Q: What does PBEsol give for wurtzite ZnSe?
A: The single-crystal elastic constant C33 is 125.2 GPa and the single-crystal elastic constant C44 is 23.48 GPa.

Task: estimate the PBEsol result for NaTiAs in No. 129.
Answer: single-crystal elastic constant C33 57.98 GPa, single-crystal elastic constant C44 19.86 GPa, Poisson's ratio (Hill) 0.310, longitudinal wave velocity of the polycrystalline aggregate 4.268 km/s, speed of sound (shear waves, polycrystal) 2.241 km/s and Debye temperature from elastic constants 272.1 K

Q: What does PBE give for YIn₂GaO₆ in No. 146?
A: The single-crystal elastic constant C33 is 195.7 GPa and the single-crystal elastic constant C44 is 54.94 GPa.

Task: estimate the PBEsol result for InYN₂ in No. 160.
Answer: single-crystal elastic constant C33 201.6 GPa, single-crystal elastic constant C44 23.55 GPa, Poisson's ratio (Hill) 0.369, longitudinal wave velocity of the polycrystalline aggregate 5.410 km/s, speed of sound (shear waves, polycrystal) 2.462 km/s and Debye temperature from elastic constants 323.4 K

Q: What does revPBE give for MgZn2-type CaCd₂?
A: The single-crystal elastic constant C33 is 92.73 GPa, the single-crystal elastic constant C44 is 23.53 GPa, the Poisson's ratio (Hill) is 0.240, the longitudinal wave velocity of the polycrystalline aggregate is 3.675 km/s, the speed of sound (shear waves, polycrystal) is 2.150 km/s and the Debye temperature from elastic constants is 238.8 K.

Task: estimate the PBE result for InAlSb2 in P-4m2.
Answer: single-crystal elastic constant C33 65.00 GPa, single-crystal elastic constant C44 30.23 GPa, Poisson's ratio (Hill) 0.265, empirical Vickers hardness estimate 3.637 GPa, longitudinal wave velocity of the polycrystalline aggregate 3.961 km/s and speed of sound (shear waves, polycrystal) 2.240 km/s

Q: What does LDA give for InGaN2 in P-4m2?
A: The single-crystal elastic constant C33 is 235.3 GPa, the single-crystal elastic constant C44 is 109.7 GPa, the Poisson's ratio (Hill) is 0.303, the empirical Vickers hardness estimate is 11.65 GPa, the longitudinal wave velocity of the polycrystalline aggregate is 6.342 km/s and the speed of sound (shear waves, polycrystal) is 3.370 km/s.

Task: estimate the PBE result for B₂SbAs in No. 115 (in the unit cell of B₂SbP).
Answer: single-crystal elastic constant C33 275.8 GPa, single-crystal elastic constant C44 135.0 GPa, Poisson's ratio (Hill) 0.206, longitudinal wave velocity of the polycrystalline aggregate 7.080 km/s, speed of sound (shear waves, polycrystal) 4.306 km/s and Debye temperature from elastic constants 576.4 K

Task: estimate the revPBE+D3(BJ) result for silver subfluoride (Ag₂F) in No. 164.
Answer: single-crystal elastic constant C33 226.1 GPa, single-crystal elastic constant C44 19.72 GPa, Poisson's ratio (Hill) 0.380, longitudinal wave velocity of the polycrystalline aggregate 3.822 km/s, speed of sound (shear waves, polycrystal) 1.679 km/s and Debye temperature from elastic constants 231.1 K

Q: What does LAK give for Cd2STe in P-4m2?
A: The single-crystal elastic constant C33 is 49.19 GPa, the single-crystal elastic constant C44 is 24.57 GPa, the Poisson's ratio (Hill) is 0.338, the longitudinal wave velocity of the polycrystalline aggregate is 3.623 km/s, the speed of sound (shear waves, polycrystal) is 1.791 km/s and the Debye temperature from elastic constants is 189.1 K.

Q: What does rVV10 give for SnCdS2 in P4/mmm?
A: The single-crystal elastic constant C33 is 121.7 GPa and the single-crystal elastic constant C44 is 21.90 GPa.

Q: What does PBE give for ordered Hg₀.₅Zn₀.₅Te in No. 115?
A: The single-crystal elastic constant C33 is 53.77 GPa, the single-crystal elastic constant C44 is 23.16 GPa, the Poisson's ratio (Hill) is 0.314, the longitudinal wave velocity of the polycrystalline aggregate is 3.082 km/s, the speed of sound (shear waves, polycrystal) is 1.606 km/s and the Debye temperature from elastic constants is 166.2 K.